DFT-PBEsol run on scandium indium aluminum nitride (Sc3InAlN5) [Cm, No. 8], (010) surface plane, slab thickness = 6.7 Å finished: electron affinity (EA) = 2.55 eV
DFT-r2SCAN run on In3GaN4 [P3m1], C substituting for N (site 2 of 4), 25% C (remark: doubtful) finished: cell spin magnetic moment = 0.261 μ_B, max. atomic spin moment ms = 0.084 μ_B
r2SCAN+rVV10 run on tantalum monocarbide(110) slab [F-43m, No. 216], slab thickness = 17.0 Å finished: calculated band gap Eg = 0.00 eV
DFT-PBE run on La2HfTiO7 [Imma] finished: ΔH_mix relative to La2Ti2O7 (Fd-3m) and La2Hf2O7 (Fd-3m) = 3.378 meV per atom
DFT-PBEsol run on dicalcium nitride, film, in (11-20) orientation,, thickness ~9 Å, Sr replacing the outermost Ca atoms finished: mean nearest-neighbour distance = 2.313 Å, thickness t measured between outermost atomic centres = 7.439 Å, separation between a replacement atom and the closest atom in the rest of the thin film = 2.313 Å
revTPSS run on rock-salt ZrN [Fm-3m] finished: near-Fermi-level density of states (DOS, window half-width ≈ 0.4 eV) = 0.332 states/eV per atom
DFT-PBE run on CaO5PbSTi2 [Amm2, No. 38] finished: E_form = -2.45 eV per atom
DFT-HSE06 run on GeS2Se4Sn2, substitutional arsenic on the selenium site (site 1 of 4) in a sheet, dopant: As, 12.5% finished: calculated HOMO-LUMO energy gap ΔEHL = 0.000 eV
DFT-PBE run on PbGe [F-43m], neutral Pb vacancy, 32-atom cell finished: near-Fermi-level density of states (DOS, window half-width ≈ 0.4 eV) = 0.323 states/eV per atom
r2SCAN+rVV10 run on Mg4ZnO5 [C2/m], (100) surface, 8.6 Å film finished: electron affinity (EA) = 4.03 eV
DFT-PBE run on Ta-Ru compound TaRu3 [Pm-3m, No. 221], neutral ruthenium monovacancy, simulation box of 32 atoms finished: near-Fermi-level density of states (DOS, window half-width ≈ 0.4 eV) = 1.117 states/eV per atom
DFT-r2SCAN run on L12 Ni3Pt(111) slab [Pm-3m, No. 221], slab thickness = 6.3 Å (remark: doubtful: it includes the strain energy of another functional's geometry) finished: surface energy = 1.85 J/m2
DFT-PBE run on GeN4Si2 [P21/m, No. 11] finished: calculated band gap Eg = 3.72 eV
MACE-MPA-0 (machine-learned potential) run on CoFeLa4Mn2Sn4 [I-42m, No. 121] finished: bulk modulus B0 = 52 GPa
DFT-PBE run on niobium tin selenide (NbSn2Se6) [C2/m, No. 12] finished: near-Fermi-level density of states (DOS, window half-width ≈ 0.2 eV) = 0.263 states/eV per atom
DFT-r2SCAN run on MgZn2-type Al2Hf(10-10) slab, slab thickness = 13.5 Å finished: mean nearest-neighbour distance = 2.721 Å, height difference between the highest and lowest nuclei in the film = 12.53 Å, shortest interatomic distance = 2.461 Å